As1 Br2 Ca3 I1 (P4/mmm)
functional: SevenNet-0 (machine-learned potential)
cell volume per atom: 31.9 Å³/atom

C1 O1 Te1 (R3m)
functional: HSE06+D3
remark: doubtful: two programs disagree under rev-vdW-DF2
cell volume per atom: 30.2 Å³/atom